r2SCAN+rVV10 run on isolated W atom on Cu(100) precovered with 1/4 monolayer of O (remark: a lower site may have been missed; the added element's arrangement is assumed) finished: nearest-neighbour distance to Cu at the saddle point for the most facile hop = 2.40 Å, elevation above the unadsorbed surface's outermost atom at the activated state of the easiest hop = 0.94 Å, Bader partial charge at the lowest-barrier hop's transition state = 0.47 e, adatom spin moment magnitude (Hirshfeld) at the lowest-barrier hopping saddle point = 3.74 μ_B